pristine Rh(111), Cl atom (in ClGa; bonded to Ga) of reacted GaCl3 (split into ClGa (on Rh) and 2 × Cl (on Rh)), coverage 1.01 per nm² by r2SCAN on r2SCAN+rVV10 geometries (remark: other products may be lower; a charge-transfer final state, so the main line may lie higher) => Bader charge on Cl in the core-hole state, including the charge of the hole 0.06 e, increase in the adsorbate's Bader electron population with the core hole (an overestimate of the charge transfer) 0.81
HfO2(-111) (monoclinic, clean surface), Cl atom (in C2H6ClSi; bonded to Si, and to Hf of the surface) of reacted SiMe2Cl2 (split into C2H6ClSi (on Hf and O) and Cl (on Hf)), coverage 0.76 per nm² by r2SCAN on r2SCAN+rVV10 geometries (remark: other products may be lower) => ground-state q_Bader(Cl) -0.76 e, Bader charge on Cl in the core-hole state, including the charge of the hole 0.00 e, increase in the adsorbate's Bader electron population with the core hole (an overestimate of the charge transfer) 0.16
AlN(0001) with 3/4 ML of F (1 ML = one per top-layer Al atom), Cl atom (bonded to Al of the surface) of reacted SiH2Cl2 (split into ClH2Si (on Al and F) and Cl (on Al)), coverage 1.00 per nm² by r2SCAN on r2SCAN+rVV10 geometries (remark: the slab has an unscreened polarization field; other products may be lower) => ground-state q_Bader(Cl) -0.78 e, Bader charge on Cl in the core-hole state, including the charge of the hole 0.02 e, increase in the adsorbate's Bader electron population with the core hole (an overestimate of the charge transfer) 0.17
hydroxyl-terminated α-Al2O3(0001) at a bridging OH coverage of 15.3 nm⁻², Cl atom (in Cl5Mo; bonded to Mo; accepting an H bond from O; one of 5 alike) of reacted MoCl5 (turned into Cl5HMoO (with OH from the slab, with no bond to the surface)), coverage 0.73 per nm² by r2SCAN on r2SCAN+rVV10 geometries (remark: other products may be lower) => ground-state q_Bader(Cl) -0.53 e, Bader charge on Cl in the core-hole state, including the charge of the hole 0.06 e, increase in the adsorbate's Bader electron population with the core hole (an overestimate of the charge transfer) 0.19, range of initial-state Cl 2p3/2 core-level shifts among like atoms (max − min) 0.47 eV
hydroxylated (0001) slab of wurtzite ZnO (bridging OH: 5.6 nm⁻²), Cl atom (in ClF2; bonded to 2 F, and to O of the surface) of reacted ClF3 (split into ClF2 (on O and Zn) and F (on Zn)), coverage 0.92 per nm² by r2SCAN on r2SCAN+rVV10 geometries (remark: the slab has an unscreened polarization field; other products may be lower) => ground-state q_Bader(Cl) 1.12 e
non-crystalline SiO2 carrying 4.1 OH per nm² of surface, Cl atom (in ClSb; bonded to Sb) of the adsorbed product of the step O-H* + O-SbCl2* → (O)2SbCl* + HCl (earlier: SbCl3 binds at O-H and loses Cl as HCl), coverage 0.69 per nm² by r2SCAN on r2SCAN+rVV10 geometries (remark: one small patch, and a learned potential made the glass; the surface is metastable, as it has a lower form; the product may have lower forms) => ground-state q_Bader(Cl) -0.56 e
excess chlorine atom in a-Ta4N, in one cell, at the most stable site, with nearby atoms Ta 2.42, Ta 2.48, Ta 2.48, Ta 2.49, Ta 2.63, N 2.70, Ta 2.74 Å away by DFT (r2SCAN) (remark: a most stable site has a host atom moved to another place, and a lower one may have been missed; a learned potential made the glass) => q_Bader(Cl) -0.97 e, est. partial vol. of Cl 13.2 Å3, displacement of the most displaced host atom (N) 2.95 angstrom
distorted, bare (100) slab of cubic TaN, Cl atom (in ClMoO2; bonded to Mo) of the adsorbed product of the step MoO2Cl2 → MoO2Cl* + Cl*, coverage 0.65 per nm² by r2SCAN on r2SCAN+rVV10 geometries (remark: the thin slab distorts; the surface is metastable, as it has a lower form; the program warned about the relaxation's electronic state; the product may have lower forms) => ground-state q_Bader(Cl) -0.54 e, Bader charge on Cl in the core-hole state, including the charge of the hole 0.02 e, increase in the adsorbate's Bader electron population with the core hole (an overestimate of the charge transfer) 0.79